Calculated properties

Calculations on the initial uptake of (1-ethyl-1,4-cyclohexadiene)(ethylbenzene)ruthenium after the inhibitor acetylacetone (enol) (100 Pa; a full layer wherever it stays) on pristine Ru(0001) against a methylated amorphous SiO₂ model of SiOCH bearing 2.8 Si-CH₃ and 1.4 OH groups per nm² (precursor pressure at the surface 10 Pa) with transition-state theory on optB88-vdW//r2SCAN+rVV10 (no better than guessing on published processes) (remark: r2SCAN+rVV10 missed its lab check on sticking probabilities; first steps on ideal surfaces, not a film's selectivity; one patch of a glass that a learned potential made; the limits are for a further step that takes 1 s or no time; the slab may have a lower form; this approach missed its lab check on selectivity; uptake on Ru(0001) is rough; uptake on SiOCH may be too low) yield a lower limit of log10 of the uptake rate on Ru(0001) over that on SiOCH (150 °C) of -11.9, a lower limit of log10 of the uptake rate on Ru(0001) over that on SiOCH (250 °C) of -9.2, a lower limit of log10 of the uptake rate on Ru(0001) over that on SiOCH (350 °C) of -7.3, a upper limit of log10 of the uptake rate on Ru(0001) over that on SiOCH (150 °C) of -9.9, a upper limit of log10 of the uptake rate on Ru(0001) over that on SiOCH (250 °C) of -5.0 and a upper limit of log10 of the uptake rate on Ru(0001) over that on SiOCH (350 °C) of -2.5.